First-principles data

compound & space group & system & method & γ$_{surf}$ [J/m^2] \\
\hline
(0 1 0) RbHgF$_2$Br surface & P2$_1$/m & 4.8 Å slab & PET-MAD-S 1.6 (machine-learned potential) & 0.19 \\